Simulation summary

[r2SCAN+rVV10 with HSE06 band edges] P-6m2 InSe(0001) on Fm-3m PbS(100), fit 2: valence band offset (InSe relative to PbS) = -1.12 eV, conduction band offset (InSe relative to PbS) = -0.461 eV
[r2SCAN+rVV10 with HSE06 band edges] BaZrO3(100)/cubic GeTe(100) interface, fit 3: valence band offset (BaZrO3 relative to GeTe) = -2.54 eV, conduction band offset (BaZrO3 relative to GeTe) = 1.86 eV
[r2SCAN+rVV10 with HSE06 band edges] RbF(100)/ScF3(100) interface: valence band offset (RbF relative to ScF3) = 2.44 eV, conduction band offset (RbF relative to ScF3) = 1.39 eV
[r2SCAN+rVV10 with HSE06 band edges] MoSe2(0001)/SnS(100) interface: valence band offset (MoSe2 relative to SnS) = -0.602 eV, conduction band offset (MoSe2 relative to SnS) = -0.430 eV
[r2SCAN+rVV10 with HSE06 band edges] MgF2(110)/cubic C(110) interface, fit 3: valence band offset (MgF2 relative to C) = -4.41 eV
[r2SCAN+rVV10 with HSE06 band edges] GaP(110)/BaGeO3(001) interface: valence band offset (GaP relative to BaGeO3) = 3.32 eV, conduction band offset (GaP relative to BaGeO3) = 0.0295 eV
[r2SCAN+rVV10 with HSE06 band edges] Pnma Sr3GeO(100) on P-4m2 InGaAs2(100) [zincblende (110)]: valence band offset (Sr3GeO relative to InGaAs2) = 0.218 eV, conduction band offset (Sr3GeO relative to InGaAs2) = 0.317 eV
[r2SCAN+rVV10 with HSE06 band edges] CuBS2(110)/Na2HgO2(001) interface, fit 2: valence band offset (CuBS2 relative to Na2HgO2) = -1.00 eV, conduction band offset (CuBS2 relative to Na2HgO2) = -1.06 eV
[r2SCAN+rVV10 with HSE06 band edges] hexagonal MoS2(0001)/TiO2(101) (P42/mnm) interface: valence band offset (MoS2 relative to TiO2) = 1.75 eV, conduction band offset (MoS2 relative to TiO2) = -0.183 eV
[r2SCAN+rVV10 with HSE06 band edges] TiO2(112) (I41/amd)/Cu3TaS4(100) interface: valence band offset (TiO2 relative to Cu3TaS4) = -2.26 eV, conduction band offset (TiO2 relative to Cu3TaS4) = -1.52 eV
[r2SCAN+rVV10 with HSE06 band edges] Ag3PO4(110)/cubic ZrO2(110) interface: valence band offset (Ag3PO4 relative to ZrO2) = 0.796 eV, conduction band offset (Ag3PO4 relative to ZrO2) = -2.43 eV
[r2SCAN+rVV10 with HSE06 band edges] Fm-3m MgO(100) on F-43m HfPdSn(110), fit 3: valence band offset (MgO relative to HfPdSn) = -3.48 eV, conduction band offset (MgO relative to HfPdSn) = 2.64 eV
[r2SCAN+rVV10 with HSE06 band edges] Rb2PtC2(10-10)/LiBr(100) interface, fit 2: valence band offset (Rb2PtC2 relative to LiBr) = 5.15 eV, conduction band offset (Rb2PtC2 relative to LiBr) = 0.505 eV
[r2SCAN+rVV10 with HSE06 band edges] CuPN2(110)/AlInAs2(112) [zincblende (110)] interface: valence band offset (CuPN2 relative to AlInAs2) = -0.761 eV, conduction band offset (CuPN2 relative to AlInAs2) = 1.13 eV
[r2SCAN+rVV10 with HSE06 band edges] MgI2(0001)/SrZn2As2(0001) interface: valence band offset (MgI2 relative to SrZn2As2) = -2.96 eV, conduction band offset (MgI2 relative to SrZn2As2) = 0.0866 eV
[r2SCAN+rVV10 with HSE06 band edges] Rb2ZnCl4(001)/MgTe(10-10) interface: valence band offset (Rb2ZnCl4 relative to MgTe) = -2.45 eV, conduction band offset (Rb2ZnCl4 relative to MgTe) = 0.396 eV
[r2SCAN+rVV10 with HSE06 band edges] Ca4As2O(001)/TlCl(110) interface: valence band offset (Ca4As2O relative to TlCl) = 1.08 eV, conduction band offset (Ca4As2O relative to TlCl) = 0.674 eV
[r2SCAN+rVV10 with HSE06 band edges] BaZrO3(110)/CaMg2Sb2(0001) interface: valence band offset (BaZrO3 relative to CaMg2Sb2) = -3.88 eV, conduction band offset (BaZrO3 relative to CaMg2Sb2) = -0.378 eV
[r2SCAN+rVV10 with HSE06 band edges] I-42d CuInS2(101) on Fd-3m Si(111), fit 3: valence band offset (CuInS2 relative to Si) = -0.529 eV, conduction band offset (CuInS2 relative to Si) = -0.457 eV; vs measured: the interface of Si with CuInS2: valence band offset 0.08 eV (in size, core-level XPS)
[r2SCAN+rVV10 with HSE06 band edges] MgS(100)/SrBi2O4(100) interface: valence band offset (MgS relative to SrBi2O4) = 0.857 eV, conduction band offset (MgS relative to SrBi2O4) = 1.16 eV
[r2SCAN+rVV10 with HSE06 band edges] SrAs(10-10)/PbS(100) interface: valence band offset (SrAs relative to PbS) = 0.350 eV, conduction band offset (SrAs relative to PbS) = 0.478 eV
[r2SCAN+rVV10 with HSE06 band edges] Nd2O3(0001)/GaAs(111)A interface, fit 2 (remark: 4f levels left out): valence band offset (Nd2O3 relative to GaAs) = -2.95 eV, conduction band offset (Nd2O3 relative to GaAs) = 1.02 eV
[r2SCAN+rVV10 with HSE06 band edges] AlInP2(100) [zincblende (110)]/MgO(100) interface, fit 2: valence band offset (AlInP2 relative to MgO) = 1.70 eV, conduction band offset (AlInP2 relative to MgO) = -2.81 eV
[r2SCAN+rVV10 with HSE06 band edges] ε-GaSe(0001)/GeS(100) interface: valence band offset (GaSe relative to GeS) = -0.343 eV, conduction band offset (GaSe relative to GeS) = -0.251 eV
[r2SCAN+rVV10 with HSE06 band edges] triclinic HfZrO4(110) [baddeleyite (110)]/NaMgAs(101) interface: valence band offset (HfZrO4 relative to NaMgAs) = -3.02 eV, conduction band offset (HfZrO4 relative to NaMgAs) = 0.594 eV
[r2SCAN+rVV10 with HSE06 band edges] Pnma Sr3SiO(010) on R-3c GaF3(01-12), fit 2: valence band offset (Sr3SiO relative to GaF3) = 6.55 eV, conduction band offset (Sr3SiO relative to GaF3) = -0.530 eV
[r2SCAN+rVV10 with HSE06 band edges] CuGaS2(110)/La2Hf2O7(110) interface: valence band offset (CuGaS2 relative to La2Hf2O7) = 2.18 eV, conduction band offset (CuGaS2 relative to La2Hf2O7) = -1.54 eV
[r2SCAN+rVV10 with HSE06 band edges] P2/c ScNbO4(110) on P-4m2 InGaAs2(100) [zincblende (110)], fit 2: valence band offset (ScNbO4 relative to InGaAs2) = -3.63 eV, conduction band offset (ScNbO4 relative to InGaAs2) = 0.946 eV
[r2SCAN+rVV10 with HSE06 band edges] RbErO2(0001)/hexagonal MoTe2(0001) interface (remark: 4f levels left out): valence band offset (RbErO2 relative to MoTe2) = 0.107 eV, conduction band offset (RbErO2 relative to MoTe2) = 3.99 eV
[r2SCAN+rVV10 with HSE06 band edges] Ga2AsP(100) [zincblende (110)]/Bi2O2Te(103) interface: valence band offset (Ga2AsP relative to Bi2O2Te) = -0.184 eV, conduction band offset (Ga2AsP relative to Bi2O2Te) = 1.37 eV
[r2SCAN+rVV10 with HSE06 band edges] ZnTe(110)/HfSiO4(100) interface: valence band offset (ZnTe relative to HfSiO4) = 3.94 eV, conduction band offset (ZnTe relative to HfSiO4) = -1.32 eV
[r2SCAN+rVV10 with HSE06 band edges] NdOCl(001)/PbBi2S4(001) interface (remark: 4f levels left out): valence band offset (NdOCl relative to PbBi2S4) = -1.51 eV, conduction band offset (NdOCl relative to PbBi2S4) = 3.15 eV